Task: estimate the HISS result for the oxygen vacancy with added sulfur near the interface between HfO₂ and (001) silicon (0.3 Å into the amorphous HfO2 from interface 1, the upper (001) face of Si against HfO2) (remark: one site in one model; the defect moves or rebonds away from this site; a nearby site is lower; includes a wider rearrangement of the stack; not checked against measurements).
Answer: passivation reaction energy (negative if exothermic) exchanging atoms with orthorhombic S8 (Fermi level at mid-gap of Si) -2.16 eV and passivation energy ΔE_pass with H₂S as precursor and H₂ as by-product (negative = exothermic), EF at midgap of Si -1.66 eV

Task: estimate the DFT-HSE06 result for an O vacancy with added S near the interface of amorphous SiO2 on amorphous InGaZnO4 (1.3 Å into the amorphous InGaZnO4 from interface 1) (remark: one site in one model; a lower structure may be missing; the passivant doesn't stay bonded at the defect; includes a wider rearrangement of the stack; an unsure charge correction; its depth differs with its charge; not checked against measurements).
Answer: ΔE_pass vs. orthorhombic S₈ (exothermic < 0), EF at midgap of a-InGaZnO₄ -2.79 eV and ΔE for passivation by H₂S with H₂ released, negative if exothermic, EF at mid-gap of a-InGaZnO₄ -2.36 eV

Q: What does DFT-r2SCAN give for a Ga dangling bond (backed by three N) after S addition, near the interface of SiO₂ on the polar faces of GaN (0.7 Å into the GaN from interface 1, the Ga face, (0001), of GaN against SiO2) (remark: one site in one model; the site was built around H, so may be tight; a lower structure may be missing; the passivant also bonds to other atoms; not checked against measurements)?
A: The passivation reaction energy (negative if exothermic) exchanging atoms with orthorhombic S8 (Fermi level at mid-gap of GaN) is 0.08 eV and the passivation reaction energy (negative if exothermic) from H2S, releasing H2 (Fermi level at mid-gap of GaN) is 0.37 eV.